According to r²SCAN+rVV10, a free-standing (100) slab of monoclinic (P21/c) HfO2 with 7 cation layers (clean surface) (remark: not checked against measurements; the k-mesh can miss a band edge) has an E_vac − E_VBM at the surface with the higher E_vac of 7.52 eV, an IE (lower-E_vac face) of 7.29 eV, a higher-vacuum-level-side electron affinity of 3.33 eV, an electron affinity of the surface with the lower vacuum level of 3.10 eV and a theoretical bandgap (counting any surface states) of 4.2 eV.
According to ωB97X-D3(BJ), gaseous InMe2(OSiMe3)⁻ (doublet, anion of: dimethyl(trimethylsiloxo)indium) has a net atomic charge of indium in the Hirshfeld scheme of 0.22 e, a least positive Hirshfeld (stockholder) charge on one coordinated methyl group of -0.33 e, a most positive methyl ligand charge (Hirshfeld) of -0.32 e, a Hirshfeld charge on the trimethylsiloxo ligand of -0.57 e, a Hirshfeld spin population on the In atom of 0.71 and an unpaired spin population on each methyl ligand from Hirshfeld analysis of 0.11.
At the ωB97M-V//ωB97X-D3(BJ) level, gaseous Ru(Me-amd)(CO) (name: carbonyl(N,N'-dimethylacetamidinato)ruthenium) shows a proportion of Ru 4d character in the extra electron's orbital in the optimised anion structure of 77 %, a proportion of Ru 5s character in the extra electron's orbital in the optimised anion structure of 21 % and an RMS radius of the excess-electron orbital in the relaxed anion of 1.4 Å.
According to LAK on r²SCAN geometries, an O atom (bonded to 2 In and 1 Ga; 3.13 Å from the defect) at an O vacancy holding one H (charge +1; as H on metal; the missing O was bonded to 2 In and 2 Zn; nearest metals Zn at 1.8 Å, In at 2.1 Å, In at 2.5 Å, Zn at 2.6 Å and In at 3.1 Å) in amorphous phase of In-Ga-Zn-O with 3:1:2 cation stoichiometry (remark: such values missed their lab check; a learned potential made the glass) has a ¹⁷O quadrupolar coupling constant C_Q of 5.00 MHz.
According to CCSD(T)//ωB97X-D3(BJ), the gas-phase dissociation SiCl2(PMe3) → SiCl2 + PMe3 (remark: not checked against measurements) has a D_0 of 1.06 eV.
At the DD-PBE0 on HSE06 geometries level, the F_i-F_i complex in 4H-SiC (4H polytype, charge -1, spin 1/2, about Cs symmetry, nucleus: Si with 4 C at 1.89 Å, 3.04 Å from the atom with the most spin) (remark: this charge is never the stable one; the isotropic part lacks core polarization) shows an A_iso(²⁹Si) of -14.4 MHz and a ²⁹Si dipolar hyperfine coupling T (A∥ = a_iso + 2T) of -0.78 MHz.
At the r2SCAN level, an O atom (bonded to 2 In and 2 Zn; 2.98 Å from the defect) at interstitial H (charge +1; as a hydroxyl; nearest metals Zn at 2.2 Å, Zn at 2.6 Å, In at 2.6 Å, In at 2.7 Å and In at 2.8 Å) in amorphous In-Ga-Zn oxide (In:Ga:Zn = 4:2:3) (remark: not checked against measurements; a learned potential made the glass; without the cell's charged background, about 0.2 eV higher per unit of positive charge; with the core hole its sign may differ) shows an O 1s binding energy shift without final-state effects, relative to the O average in the defect-free film of 0.35 eV and an initial-state O 1s core-level binding energy shift relative to the same atom in the defect-free structure of 0.40 eV.
According to a collision-limit estimate on ωB97M-V//PBE0-D3(BJ), the gas-phase reaction V(NMe2)4 → V(NMe2)3 + NMe2 (remark: not checked against measurements) has a log10 of the upper limit to the high-pressure-limit rate constant (s⁻¹) at 200 °C of -10.1, a log10 of the upper limit to the high-pressure-limit rate constant (s⁻¹) at 300 °C of -4.8 and a log10 of the upper limit to the high-pressure-limit rate constant (s⁻¹) at 400 °C of -1.0.
According to LAK on r²SCAN geometries, InP (F-43m) with Si on 3.7% of the P sites (7.3×10²⁰ cm⁻³) (periodic array of neutral dopants, at the undoped r2SCAN+rVV10 lattice, no spin-orbit coupling) (remark: not checked against measurements) has a free-hole count per dopant of 1.
According to r²SCAN with HSE06 band edges, Br on Si's site in FeSi-type RuSi (P213) (remark: a further charge may be stable; this method missed its lab check) has a highest stable charge q of 1 e and a lowest stable charge state q of 0.00 e.
According to PBEsol, a 4-atom Ta cluster on bare θ-TaN(0001), ending in Ta (lowest-energy geometry found, no chemical reaction with the support) (remark: the same calculation in r2SCAN+rVV10 missed its lab check) has a binding energy per atom relative to isolated adatoms (positive = bound) of 0.83 eV, an energy required to detach a single atom from the cluster onto the bare surface as an isolated adatom of 1.10 eV, an energy per atom relative to the bulk metal of 0.75 eV, a binding energy per atom relative to free atoms (positive = bound) of 8.18 eV and an energy required to break up into separate 2- and 2-atom clusters on the surface of 1.00 eV.
According to r²SCAN with spin–orbit coupling, hexagonal ZnLi2Ge (#194) (structure optimized with r2SCAN) has a ρλ along the a axis at constant λ of 38.6 ×10⁻¹⁶ Ω m², a ρλ along the c axis at constant λ of 160 ×10⁻¹⁶ Ω m² and a ratio λ/⟨σ⟩ of mean free path to direction-averaged conductivity (constant λ) of 51.7 ×10⁻¹⁶ Ω m².
According to DD-PBE0 on HSE06 geometries, N_Ga in wurtzite GaN (#186) (charge -1, spin 1/2, about Cs symmetry, nucleus: Ga with 4 N at 1.91 to 1.98 Å, 3.0 Å from the atom with the most spin, mean of 2 alike) (remark: the isotropic part lacks core polarization) has an isotropic hyperfine parameter a(⁶⁹Ga) of 63.9 MHz and a dipolar hyperfine coupling T(⁶⁹Ga) (A∥ = A_iso + 2T) of 4.78 MHz.
According to r²SCAN-D4//ωB97X-D3(BJ), the polar dissociation of an isolated CF2CFCF2 molecule to C2F3⁻ and CF2⁺ by electron impact (parent molecule: pentafluoroallyl radical) (remark: not checked against measurements) has a thermodynamic threshold energy at 0 K of 12.45 eV.
At the r²SCAN+rVV10 level, polar orthorhombic (Pca21) Hf0.25Zr0.75O2 with Gd on 12.5% of the cation sites and compensating vacancies on 3.12% of the O sites (stress-free, one quasi-random Zr21Hf7Gd4O62 cell) (remark: not checked against measurements; the polar phase is strongly distorted; a more distorted form of the stress-free polar phase is lower; uncertain, as one strain is very soft) shows a polycrystalline bulk modulus in the Hill approximation of 186 GPa and a shear modulus G (VRH) of 77 GPa.
At the optB88-vdW//rev-vdW-DF2 level, the reaction Ru(acac)2(CO)2(g) → Ru(s) + 5/2 C2H4(g) + 6 CO(g) + CH4(g) (acac: acetylacetonate) (remark: this method missed its lab check, putting depositions too far uphill) shows an electronic contribution to the reaction energy of 7.80 eV, a reaction free energy at 200 °C with each gas at 1 bar of 0.79 eV, a reaction free energy at 300 °C with each gas at 1 bar of -0.52 eV and a reaction free energy at 400 °C with each gas at 1 bar of -1.81 eV.
According to scalar-relativistic MP2, a single gas-phase pair of neutral He and Ti atoms (lowest-lying state found, measured from the free-atom dissociation limit) (remark: not checked against measurements) has an interatomic potential at 1.2 Å of 5.994 eV, an interatomic potential at 1.3 Å of 3.984 eV, an interatomic potential at 1.4 Å of 2.726 eV, an interatomic potential at 1.5 Å of 1.951 eV, an interatomic potential at 1.6 Å of 1.464 eV and an interatomic potential at 1.8 Å of 0.988 eV.
According to HSE06 on r²SCAN geometries, an O atom (neighbours Zn at 2.00 Å (which has 4 O), In at 2.24 Å (6 O), In at 2.25 Å (6 O), In at 2.26 Å (6 O); 2.58 Å from the defect) at interstitial H (charge 0; as H on metal; nearest metals Zn at 1.8 Å, Zn at 1.9 Å, In at 2.5 Å, Ga at 2.8 Å and Zn at 3.4 Å) in amorphous InGaZnO4 (cooled at 3 K/ps) (remark: a learned potential made the glass; the structure isn't a minimum in HSE06; this form is never the stable one in HSE06) has a s-like net spin within the atom's PAW radius of 0.003 electrons and an on-site p spin magnetisation within the PAW radius of 0.083 electrons.
According to transition-state theory on r²SCAN+rVV10 with RPBE's prefactor, a single Ru adatom at a B step (with a triangular microfacet) of Ni(111) (remark: this method missed its lab check on barriers; the adatom is metastable, as it's lower once it enters or rearranges the surface) has an intralayer hop rate per path on the terrace, 25 °C of 3e+10 s⁻¹ and an intralayer hop rate per path on the terrace, 100 °C of 7e+10 s⁻¹.
At the r²SCAN+rVV10 level, Pca2₁ ZrO2 (single-domain (101) epitaxial film at +1% in-plane biaxial strain, 1 ∥ long axis, 3 ∥ polarization defined relative to the fluorite phase) (remark: not checked against measurements) shows a C11 of 351 GPa, a C22 of 390 GPa, a C33 of 374 GPa, a C23 of 123 GPa, a C13 of 101 GPa and a C12 of 129 GPa.
At the transition-state theory on ωB97M(2)//PBE0-D3(BJ) with Lindemann falloff level, the gas-phase reaction SiF2I2 → SiF2 + I2 (remark: the same calculation in ωB97M-V missed its lab check on main-group rates) shows a log10 k (s⁻¹) at 300 °C in 100 Pa N2 of -17.5.
At the PBEsol level, perovskite-type SrTiO3 in which magnesium replaces 1 of the titanium atoms and lanthanum replaces 2 of the strontium atoms in 8 formula units (most favorable arrangement found, cell and ions relaxed, space group P1, referred to pseudo-cubic axes a ≤ b ≤ c) (remark: not checked against measurements) shows a lattice parameter a of 3.890 Å, a unit-cell dimension b of 3.895 Å, a c lattice parameter of 3.911 Å, a volume per f.u. of 59.26 Å³, a ⟨B–X–B⟩ angle (B = octahedral cation, X = bridging anion) of 165.6 degrees and a maximum lattice angle deviation from 90° of 0.2 degrees.
According to LC-ωPBE-D3(BJ)/SMD//B3LYP-D4, the aqueous cleavage of the Si-N bond of Si(NH2)3-NHSiH3 (a cluster model of silicon nitride) by two HF (3 further explicit waters, etchant at 1 mol/L, its parts already together, associative path) (remark: this method missed its lab check; in ωB97M-V/SMD it lies below a neighboring minimum, so is no barrier from that side) has a Gibbs free energy of the fourth transition state (H transfer) relative to the separated reactants at 25 °C of -66.3 kJ/mol.
At the RPBE + transition-state theory with r²SCAN vibrations level, the Mo vacancy on Mo/Si-terminated A15 Mo3Si(100) (most stable termination, unreconstructed) (remark: the same calculation in r2SCAN missed its lab check on pure metals' adatoms) shows a defect diffusion coefficient at 300 °C along the faster of two perpendicular surface axes (log10 of the value in cm²/s) of -13.5, a log10 of the surface mass-transport diffusivity δD (cm³/s) at 100 °C along the faster of two perpendicular surface axes of the stoichiometric crystal of -37.5, a log10 of the surface mass-transport diffusivity δD (cm³/s) at 300 °C along the faster of two perpendicular surface axes of the stoichiometric crystal of -27.1 and a log10 of the surface mass-transport diffusivity δD (cm³/s) at 400 °C along the faster of two perpendicular surface axes of the stoichiometric crystal of -24.2.